First-principles data

Formula, Symmetry, Functional, Remark, Result
Fm-3m TiN(100) on Pm-3m Ca3BiN(100), -, r²SCAN+rVV10, this method failed a lab check: work of separation, work of separation 1.18 J/m²
"ZrS(001) on top of SrCN2(01-12), lattice match 2", -, r²SCAN+rVV10 with HSE06 band edges, this method failed a lab check: a barrier's change between two metals on one substrate, electron barrier 1.61 eV; hole barrier 2.80 eV
MgGeN2(010)/InGaO3(0001) junction, -, r²SCAN+rVV10 with HSE06 band edges, -, valence offset (film less substrate) 1.02 eV; conduction offset (film less substrate) 1.89 eV
Tb/AlGaSb2(110) metal-semiconductor junction, -, r²SCAN, -, interface energy -2.21 J/m²
I-42m Cu2CdSnTe4(101) on C2/c SrAl4O7(110), -, r²SCAN+rVV10, -, work of separation 1.03 J/m²; shortest distance across 2.08 Å; interface dipole 1.41 eV
Cu(100) on top of CoF2(100), -, r²SCAN+rVV10 with HSE06 band edges, this method failed a lab check: a barrier's change between two metals on one substrate, electron barrier 2.54 eV; hole barrier 2.43 eV
VRh3(100)/NdS(100), -, r²SCAN+rVV10, -, work of separation 2.32 J/m²; shortest distance across 2.31 Å; contact potential 2.27 eV
InAs(110)/trigonal SiO2(01-11), -, r²SCAN+rVV10, -, work of separation 0.361 J/m²; shortest distance across 1.81 Å; interface dipole -0.544 eV
I4/mmm TiGa3(112) on Fm-3m NdN(100), -, r²SCAN+rVV10, -, shortest distance across 1.93 Å; interface dipole 1.57 eV
1L-CaFI/1L-HfSeS, -, HSE06 with r²SCAN's spin-orbit shift, -, calculated lower sheet's gap 1.41 eV; calculated upper sheet's gap 5.25 eV
"P42/mnm FeF2(001) on Fm-3m MgO(100), fit 2", -, r²SCAN+rVV10, -, work of separation 1.02 J/m²; shortest distance across 2.01 Å; interface dipole 0.824 eV
Sr2Ge(001)/NaMgF3(010) junction, -, r²SCAN+rVV10 with HSE06 band edges, -, valence offset (film less substrate) 7.39 eV; conduction offset (film less substrate) -1.44 eV
CdITe, "C2/m, no. 12", r²SCAN+rVV10, -, bulk modulus 18 GPa
BaMg2Bi2(10-11)/Ca4Sb2O(001) junction, -, r²SCAN+rVV10 with HSE06 band edges, -, valence offset (film less substrate) 0.788 eV; conduction offset (film less substrate) -0.00614 eV
Ba2ZrO4(001)/MgO(100) junction, -, r²SCAN+rVV10 with HSE06 band edges, -, valence offset (film less substrate) -0.113 eV
1L-Bi2Te2S/1L-BiTeBr, -, HSE06 with r²SCAN's spin-orbit shift, -, calculated lower sheet's gap 1.41 eV
LaCuO2(01-12)/CdSnP2(100), -, r²SCAN+rVV10, -, work of separation 0.574 J/m²; shortest distance across 2.16 Å; interface dipole -0.935 eV
Rb2O(111)/TeO3(0001), -, r²SCAN+rVV10, -, work of separation 1.71 J/m²; shortest distance across 2.66 Å; interface dipole -7.08 eV
"ZnTe(111)A/SrMg2As2(0001) junction, lattice match 4", -, r²SCAN+rVV10 with HSE06 band edges, -, valence offset (film less substrate) -0.0266 eV; conduction offset (film less substrate) 0.149 eV
WO3(001)/Si3Ge(110) [diamond structure (100)] junction, -, r²SCAN+rVV10 with HSE06 band edges, -, valence offset (film less substrate) -2.60 eV; conduction offset (film less substrate) -1.76 eV
P-3m1 Ni2In3(0001) on R-3m KNdTe2(0001), -, r²SCAN+rVV10, this method failed a lab check: work of separation, work of separation 0.493 J/m²
Nb3Au(110) on top of NaInSe2(01-12), -, r²SCAN+rVV10 with HSE06 band edges, this method failed a lab check: a barrier's change between two metals on one substrate, electron barrier 0.0399 eV; hole barrier 1.74 eV
Cu(110)/Li3N(10-10), -, r²SCAN+rVV10, this method failed a lab check: work of separation, work of separation 1.66 J/m²
SrCaSi(101)/RbAlF4(100), -, r²SCAN+rVV10, -, work of separation 0.611 J/m²; shortest distance across 2.42 Å; interface dipole 1.33 eV
W(110) bonded to NaF(110), -, r²SCAN+rVV10, this method failed a lab check: a work of adhesion's change between two substrates, work of separation 0.820 J/m²; work of adhesion (at most twice the metal's surface energy) 0.823 J/m²; contact angle 142 degrees
"Cmcm Nb2B3(111) on Fm-3m Cu(100), fit 2", -, r²SCAN+rVV10, -, work of separation 3.35 J/m²; shortest distance across 2.02 Å; contact potential -0.315 eV
1L-CaFI/1L-WSi2N4, -, HSE06 with r²SCAN's spin-orbit shift, -, calculated lower sheet's gap 2.73 eV; calculated upper sheet's gap 5.25 eV
Ru2Si(010)/Hf3Te2(001), -, r²SCAN+rVV10, -, work of separation 1.25 J/m²; shortest distance across 2.61 Å; contact potential 0.839 eV
1L-CdPSe3/1L-BiClTe, -, r²SCAN+rVV10 with HSE06 band edges, -, electron barrier from the lower sheet into the upper 0.572 eV
a-HfSiO4 with a Pt3Mg overlayer, -, r²SCAN, a learned potential made the glass; this method failed a lab check: effective work function on HfO₂, effective work function 4.44 eV
Mo7Ti(201) slab, "P4/mmm, no. 123", r²SCAN, -, surface energy 3.21 J/m²
Au(100)/CaTe(100), -, r²SCAN+rVV10, this method failed a lab check: work of separation, work of separation 1.06 J/m²